DFT results

HfS [F$\bar{4}$3m, No. 216] was studied in HSE06, where its density of states within about 0.2 eV of the Fermi level equals 0.977 states/eV per atom and its mean Fermi velocity equals 3.681 10⁵ m/s.

Ni$_{3}$Nb [P6$_{3}$/mmc, No. 194] was studied in HSE06, where its density of states within about 0.2 eV of the Fermi level equals 0.374 states/eV per atom.

Gd$_{2}$AsO$_{2}$ [I4/mmm, No. 139] was studied in SCAN+rVV10, where its density of states within about 0.2 eV of the Fermi level equals 0.161 states/eV per atom, its spin polarisation near the Fermi level equals -7.00 % and its largest spin moment on one atom equals 6.835 μB.

Within LDA (VWN), Nb4GeSiN2 [P-6m2] is found to have a density of states within about 0.2 eV of the Fermi level of 0.479 states/eV per atom.

VAgGa [P4/nmm] was studied in vdW-DF2, where its density of states within about 0.2 eV of the Fermi level equals 0.518 states/eV per atom.

Within OFR2, MoPt2-type Pt$_{2}$W is found to have a density of states within about 0.2 eV of the Fermi level of 0.554 states/eV per atom and a mean Fermi velocity of 5.639 10⁵ m/s.

Within r2SCAN+rVV10, Co2ZrGe2 [I4/mmm] (+1.6% biaxial strain in the (110) plane) is found to have a density of states within about 0.2 eV of the Fermi level of 0.526 states/eV per atom, an energy relative to the unstrained cell of 8.039 meV/atom and a mean in-plane stress, positive in tension of 5.463 GPa.

Within HSE06, BaCdGa3 [I-4m2] is found to have a density of states within about 0.2 eV of the Fermi level of 0.276 states/eV per atom.

Within HSE06, Fe3SnAl2 [P4/mmm] is found to have a density of states within about 0.2 eV of the Fermi level of 0.269 states/eV per atom, a spin polarisation near the Fermi level of 15.61 % and a largest spin moment on one atom of 2.893 μB.

InCu$_{7}$ [Fm$\bar{3}$m, No. 225] (at the lattice parameters of Pt$_{7}$In) was studied in LDA (VWN), where its density of states within about 0.2 eV of the Fermi level equals 0.262 states/eV per atom.

Within LDA (VWN), Al$_{4}$AgMg [C2/m, No. 12] is found to have a density of states within about 0.2 eV of the Fermi level of 0.368 states/eV per atom.

Within r2SCAN+D3(BJ), In$_{3}$Te$_{4}$ [R$\bar{3}$m, No. 166] (+1.5% strain along the [1$\bar{1}$00] axis, no transverse cell relaxation) is found to have a density of states within about 0.2 eV of the Fermi level of 0.205 states/eV per atom, an energy relative to the unstrained cell of 1.573 meV/atom and a uniaxial stress, positive in tension of 1.008 GPa.

Within LAK, Ti$_{6}$CO$_{2}$ [P$\bar{3}$1m, No. 162] is found to have a density of states within about 0.2 eV of the Fermi level of 0.720 states/eV per atom.

Al$_{3}$SbSe$_{2}$ [Immm, No. 71] (pressurized to 0.5 GPa) was studied in r²SCAN, where its density of states within about 0.2 eV of the Fermi level equals 0.274 states/eV per atom.

Ni$_{2}$Sc$_{2}$Si [Immm, No. 71] ((001) biaxial strain, ε$_{∥}$ = -2.25%, ε$_{⊥}$ = 0) was studied in HSE12s, where its density of states within about 0.2 eV of the Fermi level equals 0.498 states/eV per atom, its energy relative to the unstrained cell equals 17.36 meV/atom and its mean in-plane stress, positive in tension equals -8.573 GPa.

CuLiZr$_{4}$ [Cmmm, No. 65] was studied in r2SCAN+SOC, where its density of states within about 0.2 eV of the Fermi level equals 0.576 states/eV per atom.